W4Mo [No. 69], +2.4% axial strain in the [010] direction
functional: PET-OMAD-S (machine-learned potential)
volume per atom: 16 Å^3/atom